Computed values

- SbAuS₃ (C2/c, No. 15): PET-MAD-S 1.6+D3(BJ) (machine-learned potential) lowest zone-center optical phonon frequency (negative if imaginary) -35.92 cm^-1
- ordered CdCl₁.₅Br₀.₅ (P-6m2, No. 187): GGA-PBE lowest zone-center optical phonon frequency (negative if imaginary) -29.73 cm^-1
- Pt3Ni4Ge3Si (P3m1): MACE-MPA-0 (machine-learned potential) lowest zone-center optical phonon frequency (negative if imaginary) 25.76 cm^-1
- WC-type NbN (P-6m2, No. 187): GGA-PBE lowest zone-center optical phonon frequency (negative if imaginary) 510.0 cm^-1
- MgNaPO₃ (Cmcm, No. 63): MACE-MPA-0 (machine-learned potential) lowest zone-center optical phonon frequency (negative if imaginary) -604.7 cm^-1
- 1T-HfSe2 (P-3m1), -1.5% biaxial strain in the (0001) plane, other dimensions held: PBE+D3(BJ) lowest zone-center optical phonon frequency (negative if imaginary) 92.91 cm^-1
- hexagonal-diamond Ge, (0001) in-plane biaxial strain of +1.5%: r²SCAN lowest zone-center optical phonon frequency (negative if imaginary) 57.46 cm^-1
- AlInO₃ (R3c, No. 161): GGA-PBE lowest zone-center optical phonon frequency (negative if imaginary) 140.6 cm^-1
- YScAl2N4 (Cm): SevenNet-0 (machine-learned potential) lowest zone-center optical phonon frequency (negative if imaginary) -128.2 cm^-1
- PdTi₂ZrSi₄ (Pmmm, No. 47): PET-OMat-S (machine-learned potential) lowest zone-center optical phonon frequency (negative if imaginary) -117.1 cm^-1
- AlBa₂SbO₆ (P4/mmm, No. 123): SevenNet-l3i5 (machine-learned potential) lowest zone-center optical phonon frequency (negative if imaginary) 107.3 cm^-1
- PbAs₂Se₂Te₂ (R-3m, No. 166): r2SCAN+rVV10 lowest zone-center optical phonon frequency (negative if imaginary) 33.16 cm^-1
- MoCr₃O₁₂ (I4mm, No. 107): PET-OMat-S (machine-learned potential) lowest zone-center optical phonon frequency (negative if imaginary) -296.8 cm^-1
- In₂Ni (Fm-3m, No. 225): GGA-PBEsol lowest zone-center optical phonon frequency (negative if imaginary) 140.6 cm^-1
- Ga3PAs2 (I-4m2), on the lattice of Al3PAs2: GGA-PBEsol lowest zone-center optical phonon frequency (negative if imaginary) 72.20 cm^-1
- Al₂Sc₃YN₆ (Cm, No. 8): PET-MAD-S 1.6 (machine-learned potential) lowest zone-center optical phonon frequency (negative if imaginary) 105.7 cm^-1
- Si2N2O (Cmc21), -2% biaxial strain in the (010) plane: GGA-PBEsol lowest zone-center optical phonon frequency (negative if imaginary) 191.4 cm^-1
- Al₂ScYO₆ (Imm2, No. 44): SevenNet-l3i5 (machine-learned potential) lowest zone-center optical phonon frequency (negative if imaginary) -49.31 cm^-1
- AgZr₃ (Pm-3m, No. 221): GGA-PBE lowest zone-center optical phonon frequency (negative if imaginary) 107.5 cm^-1
- L12 Pd₃V: SevenNet-l3i5 (machine-learned potential) (remark: not the ground state) lowest zone-center optical phonon frequency (negative if imaginary) 59.36 cm^-1
- Re₂Na₂AsP (P4mm, No. 99): PET-OMat-S (machine-learned potential) lowest zone-center optical phonon frequency (negative if imaginary) 76.76 cm^-1
- O3-NaScO2 (R-3m): PET-MAD-S 1.6+D3(BJ) (machine-learned potential) lowest zone-center optical phonon frequency (negative if imaginary) 183.1 cm^-1
- rock-salt TiN (Fm-3m, No. 225), (001) in-plane biaxial strain of -1%: GGA-PBEsol lowest zone-center optical phonon frequency (negative if imaginary) 522.6 cm^-1
- CoTi2P2Cl2 (Cm): PET-OMat-S (machine-learned potential) lowest zone-center optical phonon frequency (negative if imaginary) 120.0 cm^-1
- B₄PN₃ (P-43m, No. 215): PET-MAD-S 1.6 (machine-learned potential) lowest zone-center optical phonon frequency (negative if imaginary) 509.7 cm^-1
- Zn₂Cd₃S₄Se (R3m, No. 160): Stillinger-Weber (force field) lowest zone-center optical phonon frequency (negative if imaginary) 48.60 cm^-1
- Cu₃CdMg₂O₆ (R32, No. 155): MACE-MPA-0 (machine-learned potential) lowest zone-center optical phonon frequency (negative if imaginary) -94.84 cm^-1
- wurtzite HgS, ε_[11-20] = -1.2%, uniaxial: BLYP lowest zone-center optical phonon frequency (negative if imaginary) 26.30 cm^-1
- GaAlSb2 (P3m1), +1% uniaxial strain along [1-100]: PET-OMat-S+D3(BJ) (machine-learned potential) lowest zone-center optical phonon frequency (negative if imaginary) 40.98 cm^-1
- ScPb2NbO6 (Amm2): MACE-MPA-0 (machine-learned potential) lowest zone-center optical phonon frequency (negative if imaginary) 42.49 cm^-1
- ordered Hf₀.₅Zr₀.₅O₂, 2D sheet, in-plane uniaxial ε = +2%, ⊥ shortest lattice translation: PET-MAD-S 1.6 (machine-learned potential) lowest zone-center optical phonon frequency (negative if imaginary) 71.43 cm^-1
- SnSiC2 (P63mc), -2.4% biaxial strain in the (0001) plane: GGA-PBE lowest zone-center optical phonon frequency (negative if imaginary) 81.65 cm^-1